formula; space group; case; theory; ionization potential (IP) [eV]
GdScO3; P21/m; (001) slab, 12.0-Å-thick slab; HSE; 6.42
Pb5SSe4; I4/m; (100) slab, 9.6-Å-thick slab; HSE; 4.91
La2OSe2; Cmc21; (100) slab, 6.2-Å-thick slab; LDA; 4.48
Na2ZnPH; P21/m; (100) slab, 17.9-Å-thick slab; r2SCAN+rVV10; 2.26
CdSn4Se5; I4/m; (110) slab, 13.2-Å-thick slab; TM; 4.28
CaO2; Pna21; (010) slab, 3.6-Å-thick slab; HSE; 6.31
GaAl4P4As; Imm2; (100) slab, 7.8-Å-thick slab; TASK; 5.97
CoI3; C2/m; 2D sheet, 3-layer stack; revTPSS; 5.49